Task: estimate the transition-state theory on r2SCAN+rVV10 result for the reaction C5HF6O2* + H2 → Hhfac + H* at a full inhibitor layer of hexafluoroacetylacetone (enol) (bound by Hhfac + NH2* → C5HO2F6* + NH3; 1.7 per nm²) on non-crystalline Si3N4 with 4.3 surface NH2 and 4.3 surface NH per square nanometer (1.16 nm² supercell, gas pressure 10 Pa) (remark: this method missed its lab check on layers' densities and losses; its edge-sharing tetrahedra may be unusually reactive; one patch of a glass that a learned potential made; the slab has a lower form).
Answer: Arrhenius activation energy of the reaction from the adsorbed state at 250 °C 1.97 eV, log10 of the frequency factor for reaction of the adsorbed molecule in s⁻¹ at 250 °C 8.9, log k (base 10, k in s⁻¹) for the surface reaction from the adsorbed state at 250 °C -10.1, log10 of the rate constant of the reverse reaction in s⁻¹ at 250 °C -0.3, E_a,des of the gaseous product at 250 °C (Arrhenius) 0.58 eV and log10 A (s⁻¹) for desorption of the gaseous product at 250 °C 17.5